Compound, Space group, Theory, Remark, Computed E_gap [eV], lab value
Sr₂CuRuO₆, Cm, HSE06, -, 1.35, -
FePdOTe, P4/nmm, r2SCAN, -, 0.00, -
Ca₃Sn₂O₇, Cmc2₁, HSE06, -, 4.45, -
MgCoRuSi, F-43m, r2SCAN, -, 0.00, -
Nb₃Ir₂Pd, P4/mmm, r2SCAN, -, 0.00, -
PuSbCl₆, R-3, HSE06, -, 2.94, -
VP₄O₁₂, C2/m, HSE06, -, 2.96, -
BeThN₂, Cmcm, HSE06, -, 0.63, -
Cs₄Rb₃TlI₈, R-3m, r2SCAN+rVV10, -, 4.17, -
Dy5(BO3)2F9, C2/c, r2SCAN, 4f levels left out, 6.78, -
RbPuSnCl₆, P312, HSE06, -, 3.44, -
Rb₂Ni₃F₈, C2/m, HSE06, -, 5.93, -
Cs₂Cu₂F₇, C2/m, HSE06, -, 1.13, -
Tl3Ho3PaS8, R-3m, HSE06, 4f levels left out, 1.88, -
LiBaGaN₂, C2/m, HSE06, -, 1.82, -
CrB₂O₆, Ibam, HSE06, -, 2.74, -
TaAl, Cmmm, r2SCAN, -, 0.00, "TaAl (phase not stated): band gap = 0 eV (metallic, no gap)"
KPuO3Cl, P21/m, HSE06, -, 2.85, -
ZnSiAsP, I212121, GW (G₀W₀@r2SCAN), -, 1.96, -
AlP₃, R-3m, HSE06, -, 0.00, -
Ru₆GaAl₅, Immm, r2SCAN, -, 0.00, -
C₁₂H₈BrFO, Cc, HSE06, -, 4.29, -
LaBr2Cl, P21/m, HSE06, -, 4.82, -
CoSnF6·6H2O, P-1, HSE06, -, 4.16, -